First-principles data

Compound & Symmetry & System & Functional & Remark & Result \\
\hline
NbWC$_2$ & R3m & - & HSE06 & - & DOS within ~0.2 eV of E$_F$ 0.299 states/eV per atom; mean Fermi speed 5.899 10⁵ m/s \\
MoRu$_4$Nb & P-6m2 & - & LDA+SOC & doubtful: the average over energy may be far from the value at the Fermi level itself, and can even change the other way & DOS within ~0.2 eV of E$_F$ 0.490 states/eV per atom \\
CdSb2 & I4122 & -0.75% biaxial strain in the (110) plane & optB86b-vdW & - & DOS within ~0.2 eV of E$_F$ 0.126 states/eV per atom \\
Ta3Ru & Fm-3m & on the lattice of Ta3Nb & HSE06 & - & DOS within ~0.2 eV of E$_F$ 0.638 states/eV per atom; mean Fermi speed 4.599 10⁵ m/s \\
AlIn$_4$N$_2$As$_3$ & R3m & - & r²SCAN+SOC & - & DOS within ~0.2 eV of E$_F$ 0.108 states/eV per atom \\
HgSnSeTe & P-6m2 & - & r2SCAN & - & DOS within ~0.2 eV of E$_F$ 0.159 states/eV per atom \\
NbZrTa2N4 & Pmm2 & - & r2SCAN & - & DOS within ~0.2 eV of E$_F$ 0.332 states/eV per atom \\
MgScZr & P4/nmm & - & r²SCAN-L & - & DOS within ~0.2 eV of E$_F$ 0.902 states/eV per atom \\
Ti4IrAg & P4/mmm & at 8 GPa & PBEsol+SOC & - & DOS within ~0.2 eV of E$_F$ 0.525 states/eV per atom \\
CoPtGeSi & Pmn2$_1$ & - & PBEsol & - & DOS within ~0.2 eV of E$_F$ 0.215 states/eV per atom; isotropic shear modulus μ (Hill approximation) 88.03 GPa; polycrystalline Young's modulus (Hill) 228.1 GPa; Poisson's ratio ν$_H$ in the Hill approximation 0.296; longitudinal sound velocity v$_l$ (polycrystalline) 5.339 km s⁻¹; v$_t$ (polycrystal) 2.875 km s⁻¹ \\
RhRu$_2$ & I4/mmm & - & WC & - & DOS within ~0.2 eV of E$_F$ 0.983 states/eV per atom; mean Fermi speed 5.301 10⁵ m/s \\
MoNbSi$_4$ & C2/m & at a pressure of 3 GPa & PBEsol & - & DOS within ~0.2 eV of E$_F$ 0.276 states/eV per atom \\
V$_3$S$_2$Se$_3$Te & Cm & - & PBEsol & - & DOS within ~0.2 eV of E$_F$ 0.476 states/eV per atom; electron spin polarization in an energy window around E$_F$ -44.90 %; largest local magnetic moment (spin contribution) 1.035 μ_B \\
Ru2PtNi & Pmm2 & - & MS1 & - & DOS within ~0.2 eV of E$_F$ 0.990 states/eV per atom; mean Fermi speed 3.661 10⁵ m/s \\
SrRh2As2 & I4/mmm & +3.6% uniaxial strain along [001] & MS2 & - & DOS within ~0.2 eV of E$_F$ 0.429 states/eV per atom; ΔE vs. the undeformed cell 5.444 meV per atom; stress along the uniaxial loading direction (positive for tension) 2.389 GPa \\
TaCo5 & Cmmm & on the lattice of TaRh5 & LDA & - & DOS within ~0.2 eV of E$_F$ 1.393 states/eV per atom; electron spin polarization in an energy window around E$_F$ -60.72 %; largest local magnetic moment (spin contribution) 1.436 μ_B \\
Zr$_2$C (dizirconium carbide) & P-3m1 & fixed Ta$_2$C cell & HSEsol & - & DOS within ~0.2 eV of E$_F$ 0.427 states/eV per atom; mean Fermi speed 4.128 10⁵ m/s \\
SnSr$_2$SiGe & Pm & - & PBEsol+D3 & - & DOS within ~0.2 eV of E$_F$ 0.346 states/eV per atom \\
Al$_5$PtCo$_4$ & P4/mmm & [110], [001] shear strain component = +3.38% & r2SCAN & - & DOS within ~0.2 eV of E$_F$ 0.287 states/eV per atom; ΔE vs. the undeformed cell 5.487 meV per atom; shear stress τ 4.446 GPa \\
ordered In$_{0.6}$Al$_{0.4}$P$_{0.8}$Sb$_{0.2}$ & R3m & (0001) in-plane biaxial strain of +4.5%, no out-of-plane cell relaxation & mBEEF & - & DOS within ~0.2 eV of E$_F$ 0.022 states/eV per atom \\
CuAuBa$_2$ & R3m & +2.4% uniaxial deformation along [1-100] & r2SCAN & - & DOS within ~0.2 eV of E$_F$ 0.643 states/eV per atom; mean Fermi speed 3.591 10⁵ m/s; ΔE vs. the undeformed cell 2.388 meV per atom; stress along the uniaxial loading direction (positive for tension) 0.833 GPa \\
omega-columbium & - & +3% uniaxial deformation along [1-100] & r²SCAN+rVV10 & - & DOS within ~0.2 eV of E$_F$ 0.982 states/eV per atom; mean Fermi speed 4.579 10⁵ m/s; ΔE vs. the undeformed cell 9.517 meV per atom; stress along the uniaxial loading direction (positive for tension) 5.255 GPa \\
Al$_2$Zn$_3$Y & P6/mmm & - & r²SCAN+SOC & - & DOS within ~0.2 eV of E$_F$ 0.472 states/eV per atom \\
MgRh5 & R32 & - & PBEsol & - & DOS within ~0.2 eV of E$_F$ 1.423 states/eV per atom; isotropic shear modulus μ (Hill approximation) 98.87 GPa; polycrystalline Young's modulus (Hill) 259.6 GPa; elastic modulus C$_{11}$ 374.8 GPa; elastic modulus C$_{12}$ 155.2 GPa; elastic modulus C$_{13}$ 153.5 GPa \\
Zn$_3$V & Cmcm & - & r²SCAN+D3(BJ)-ATM & - & DOS within ~0.2 eV of E$_F$ 0.419 states/eV per atom; electron spin polarization in an energy window around E$_F$ -47.19 %; largest local magnetic moment (spin contribution) 1.051 μ_B; total energy with respect to the Pm-3m structure 96.59 meV per atom \\
CoW & Pmma & under biaxial strain of -0.75% in the (001) plane & HSE06 & - & DOS within ~0.2 eV of E$_F$ 0.622 states/eV per atom; mean Fermi speed 5.127 10⁵ m/s; ΔE vs. the undeformed cell 2.729 meV per atom; mean in-plane normal stress in the tension-positive convention -4.898 GPa \\
Ga$_2$MoTi$_2$ & C2/m & - & r²SCAN+SOC & - & DOS within ~0.2 eV of E$_F$ 0.572 states/eV per atom \\
CuIn$_2$Pt$_3$ & P-3m1 & fixed Pt$_3$Ag$_2$Cu cell & PBEsol & - & DOS within ~0.2 eV of E$_F$ 0.539 states/eV per atom; free-carrier plasma energy averaged over all directions 6.659 eV; ħω_p,ab 6.370 eV; intraband plasma energy for polarisation parallel to the c axis 7.202 eV; mean ρ$_0$ × λ over crystal directions 8.765 10⁻¹⁶ Ω m²; bulk resistivity × MFP, basal plane 8.761 10⁻¹⁶ Ω m² \\
ZnNi$_3$Si$_2$ & P6/mmm & - & r2SCAN & - & DOS within ~0.2 eV of E$_F$ 0.424 states/eV per atom; free-carrier plasma energy averaged over all directions 5.329 eV; ħω_p,ab 3.259 eV; intraband plasma energy for polarisation parallel to the c axis 7.997 eV; mean ρ$_0$ × λ over crystal directions 11.66 10⁻¹⁶ Ω m²; bulk resistivity × MFP, basal plane 21.00 10⁻¹⁶ Ω m² \\
AlYLaCd & F-43m & - & HISS & - & DOS within ~0.2 eV of E$_F$ 0.537 states/eV per atom; mean Fermi speed 4.571 10⁵ m/s; isotropic shear modulus μ (Hill approximation) 36.47 GPa; polycrystalline Young's modulus (Hill) 90.44 GPa; elastic modulus C$_{11}$ 84.00 GPa; elastic modulus C$_{12}$ 44.93 GPa \\
RbSi (rubidium monosilicide) & P3m1 & - & HLE17 & - & DOS within ~0.2 eV of E$_F$ 0.342 states/eV per atom; mean Fermi speed 3.158 10⁵ m/s \\
InPd$_2$W & P4/mmm & - & r2SCAN & - & DOS within ~0.2 eV of E$_F$ 0.599 states/eV per atom; free-carrier plasma energy averaged over all directions 5.839 eV; ħω_p,ab 5.853 eV; intraband plasma energy for polarisation parallel to the c axis 5.811 eV; mean ρ$_0$ × λ over crystal directions 9.898 10⁻¹⁶ Ω m²; bulk resistivity × MFP, basal plane 9.620 10⁻¹⁶ Ω m² \\